Computed values

formula; case; functional; remark; result
Ir(111), with a quarter layer of O in fcc hollows (2×2), after adsorbing 15.7 F per nm²; reaction HF(g) → F(surface) + 1/2 H2(g), 1.02 nm² cell; r2SCAN+rVV10; "this method missed its lab check; a rebuilt layer, which a real surface needn't reach"; mean ΔE_rxn from zero up to this coverage 0.60 eV
initially clean Nb(110) after adsorption of 4.3 I atoms per nm²; reaction I(g) → I(surface), surface unit cell of 0.92 nm²; rev-vdW-DF2//r2SCAN+rVV10; r2SCAN+rVV10 missed its lab check; mean ΔE_rxn from zero up to this coverage -3.99 eV
initially clean Ru(10-10) after adsorption of 8.7 Br atoms per nm²; reaction HBr(g) → Br(surface) + 1/2 H2(g), surface unit cell of 0.92 nm²; rev-vdW-DF2//r2SCAN+rVV10; "r2SCAN+rVV10 missed its lab check; r2SCAN+rVV10's magnetism here may be an artefact"; mean ΔE_rxn from zero up to this coverage -1.72 eV
initially clean Mo(211) after adsorption of 2.1 S atoms per nm²; reaction H2S(g) → S(surface) + H2(g), surface unit cell of 0.97 nm²; r2SCAN+rVV10; "this method missed its lab check; r2SCAN+rVV10's magnetism here may be an artefact"; mean ΔE_rxn from zero up to this coverage -2.98 eV
initially clean Ta(110) after adsorption of 3.3 Cl atoms per nm²; reaction HCl(g) → Cl(surface) + 1/2 H2(g), surface unit cell of 0.92 nm²; RPBE//r2SCAN+rVV10; r2SCAN+rVV10 missed its lab check; mean ΔE_rxn from zero up to this coverage -2.06 eV
initially clean Au(111) after adsorption of 6.9 Cl atoms per nm²; reaction 1/2 Cl2(g) → Cl(surface), surface unit cell of 0.87 nm²; r2SCAN+rVV10; "this method missed its lab check; a rebuilt layer, which a real surface needn't reach"; "mean ΔE_rxn from zero up to this coverage -1.20 eV; average reaction energy from 4.6 per nm² to this coverage -1.04 eV"
initially clean Pd(111) after adsorption of 11.4 Cl atoms per nm²; reaction HCl(g) → Cl(surface) + 1/2 H2(g), surface unit cell of 0.79 nm²; RPBE//r2SCAN+rVV10; "r2SCAN+rVV10 missed its lab check; a rebuilt layer, which a real surface needn't reach; its electronic state is in doubt; r2SCAN+rVV10's magnetism here may be an artefact"; mean ΔE_rxn from zero up to this coverage 0.10 eV
I-covered Si(100) at 13.5 I atoms/nm², starting from the clean p(2×2) buckled-dimer surface; reaction I(g) → I(surface), surface unit cell of 1.18 nm²; r2SCAN+rVV10; "this method missed its lab check on metals; a rebuilt layer, which a real surface needn't reach"; mean ΔE_rxn from zero up to this coverage -2.10 eV
initially pristine α-Al2O3(1-102) after substitution of 2 Cl for each of 1.6 O atoms per nm²; reaction O(surface) + 2 HCl(g) → 2 Cl(surface) + H2O(g), surface unit cell of 1.22 nm²; RPBE//r2SCAN+rVV10; "not checked against measurements; a rebuilt layer, which a real surface needn't reach"; "mean ΔE_rxn from zero up to this coverage -1.07 eV; average reaction energy from 0.8 per nm² to this coverage -1.40 eV"
diamond(111), with one H on each top C atom, after adsorbing 9.1 O per nm²; reaction O(g) → O(surface), surface unit cell of 0.88 nm²; HSE06//r2SCAN+rVV10; r2SCAN+rVV10 missed its lab check on metals; mean ΔE_rxn from zero up to this coverage -4.43 eV
Ge(111):H with one H on every top-layer Ge atom, plus 4.8 adsorbed H per nm²; reaction 1/2 H2(g) → H(surface), surface unit cell of 1.25 nm²; r2SCAN+rVV10; "this method missed its lab check on metals; a rebuilt layer, which a real surface needn't reach"; "mean ΔE_rxn from zero up to this coverage 0.22 eV; average reaction energy from 3.2 per nm² to this coverage 0.13 eV"
Cl-covered ZrN(100) at a coverage of 7.2 Cl atoms/nm², starting from the clean surface; reaction Cl(g) → Cl(surface), surface unit cell of 0.84 nm²; rev-vdW-DF2//r2SCAN+rVV10; not checked against measurements; mean ΔE_rxn from zero up to this coverage -4.16 eV
initially bare CoSi2(111), ending in a Si-Co-Si trilayer, after adsorbing 16.4 Cl per nm²; reaction 1/2 Cl2(g) → Cl(surface), 1.10 nm² cell; r2SCAN+rVV10; "not checked against measurements; a rebuilt layer, which a real surface needn't reach; r2SCAN+rVV10's magnetism here may be an artefact"; "mean ΔE_rxn from zero up to this coverage -1.67 eV; average reaction energy from 12.8 per nm² to this coverage -0.90 eV"
initially bare α-MoO3(010), after replacing 1.5 O per nm² by 2 Cl each; reaction O(surface) + 2 HCl(g) → 2 Cl(surface) + H2O(g), 1.29 nm² cell; r2SCAN+rVV10; "not checked against measurements; a rebuilt layer, which a real surface needn't reach; the slab may be too thin"; "mean ΔE_rxn from zero up to this coverage 0.28 eV; average reaction energy from 0.8 per nm² to this coverage 0.02 eV"
initially bare 4H-SiC(11-20), after adsorbing 11.2 F per nm²; reaction HF(g) → F(surface) + 1/2 H2(g), 1.07 nm² cell; RPBE//r2SCAN+rVV10; "r2SCAN+rVV10 missed its lab check on metals; a rebuilt layer, which a real surface needn't reach"; mean ΔE_rxn from zero up to this coverage -1.38 eV
initially clean Rh(100) after adsorption of 20.9 H atoms per nm²; reaction H(g) → H(surface), surface unit cell of 1.15 nm²; r2SCAN+rVV10; "this method missed its lab check; its electronic state is in doubt; r2SCAN+rVV10's magnetism here may be an artefact"; mean ΔE_rxn from zero up to this coverage -2.88 eV